Crystal & System & Theory & Remark & Activation energy difference relative to bulk diffusion, along the easiest direction [eV] & Lowest grain-boundary diffusion activation energy relative to bulk, including the segregation energy [eV] \\
\hline
manganese grain boundary diffusion in fcc copper at the Σ9 (114)[1-10] symmetric tilt GB & - & DFT-PBEsol & the same calculation in r2SCAN missed its lab check; may depend on the cell's width & -0.25 & -0.44 \\
Re diffusion along the coincidence interface of Mo(110) with Ti-terminated TiN(111) & matched at 14:13 surface cells, rotated by 0.8°, TiN strained by 0.2% and -2.7% & DFT-r2SCAN & this method missed its lab check; an idealized interface; may depend on the cell's width & -0.26 & -0.58 \\
phosphorus grain boundary diffusion in fcc rhodium at the Σ9 (221)[1-10] symmetric tilt GB & - & RPBE & the same calculation in r2SCAN missed its lab check; may depend on the cell's width & -1.21 & -2.89 \\
Ru atom migration along the coincidence-matched Rh(111)/TiN(111) heterointerface with N-terminated TiN & matched at 16:13 surface cells, rotated by 13.9°, TiN strained by -0.4% and -0.4% & DFT-PBEsol & the same calculation in r2SCAN missed its lab check; an idealized interface; not relaxed in its magnetic state & -1.99 & -2.10 \\